Computed values

Formula, Symmetry, System, Functional, Remark, Number of unpaired spins in charge state 0, Number of unpaired spins in charge state -1
Cu2ZnSiSe2S2, C2, cobalt on the zinc site, r2SCAN with HSE06 band edges, further charges may be stable, 3, 2